Formula & Space group & Functional & Formation energy from the elements [eV per atom] & expt. \\
\hline
rhombohedral Rh$_{3}$In$_{4}$Ge$_{3}$ & R$\bar{3}$m, No. 166 & r2SCAN meta-GGA & -0.39 & - \\
W3TcGeAs5 & Cm & r2SCAN meta-GGA & -0.15 & - \\
rhombohedral NiTaNbSe$_{6}$ & R3m, No. 160 & r2SCAN+rVV10 & -0.74 & - \\
cubic BaAc$_{3}$ & Pm$\bar{3}$m, No. 221 & DFT (PBE) & 0.07 & - \\
monoclinic CuNbCl$_{6}$ & Cm, No. 8 & r2SCAN+rVV10 & -1.34 & - \\
triclinic Er$_{4}$Cu(C$_{2}$O$_{4}$)$_{2}$(HPO$_{3}$)$_{4}$(OH)·7H$_{2}$O & P1, No. 1 & r2SCAN meta-GGA & -1.78 & - \\
monoclinic potassium zirconate (K$_{2}$ZrO$_{3}$) & C2/m, No. 12 & r2SCAN+rVV10 & -2.74 & - \\
tetragonal KCu$_{4}$S$_{3}$ & P4/mmm, No. 123 & DFT (PBE) & -0.41 & - \\
ε-titanium dihydride & - & r2SCAN+rVV10 & -0.57 & formation enthalpy -144.3 kJ/mol, or -0.4985 eV/atom (298.15 K) \\
tetragonal Ni$_{2}$RuZnGa$_{2}$ & P4/mmm, No. 123 & r2SCAN meta-GGA & -0.34 & - \\
Cu2WTe4 & I-42m & r2SCAN+rVV10 & -0.06 & - \\
tetragonal LaIrInSn$_{2}$ & P4/nmm, No. 129 & r2SCAN meta-GGA & -0.61 & - \\